DFT results

crystal & space group & case & functional & result \\
\hline
intermetallic Mg2NiCu3 & R-3m, rhombohedral & calcium dopant on a magnesium site, 1 in 8 & BLYP & density of states N(E) averaged over approximately EF ± 0.4 eV 0.381 states/eV per atom \\
ScHfMo4 & F-43m & neutral Sc vacancy, 24-atom cell & DFT-HSE06 & density of states N(E) averaged over approximately EF ± 0.4 eV 0.775 states/eV per atom \\
Mg14CrGa & P-6m2 & neutral Mg vacancy (next to 12 Mg), 32-atom cell & DFT-PBEsol & density of states N(E) averaged over approximately EF ± 0.4 eV 0.428 states/eV per atom; spin polarization near the Fermi level -7.72 %; cell spin magnetic moment 7.98 μB; largest local spin magnetic moment μ_spin 3.921 μB \\
intermetallic YAg9Bi2 & P-1, triclinic & neutral silver-on-bismuth antisite, 36-atom cell & DFT-r2SCAN & density of states N(E) averaged over approximately EF ± 0.4 eV 0.397 states/eV per atom \\
intermetallic Ti6Pt7Al16 & Fm-3m, cubic & silver dopant on a platinum site (site 1 of 2), 1 in 7 & optB86b-vdW & density of states N(E) averaged over approximately EF ± 0.4 eV 0.366 states/eV per atom \\
intermetallic Sc4Rh2CuZn & R-3m, rhombohedral & - & r2SCAN+D3(BJ) & density of states N(E) averaged over approximately EF ± 0.4 eV 0.587 states/eV per atom \\
Y2PtSi3 & P6/mmm & Sb substituting for Si, 1 in 12 & DFT-PBEsol & density of states N(E) averaged over approximately EF ± 0.4 eV 0.335 states/eV per atom \\
Y3AlO & Pm-3m & La substituting for Y, 1 in 24 & DFT-PBEsol & density of states N(E) averaged over approximately EF ± 0.4 eV 0.542 states/eV per atom \\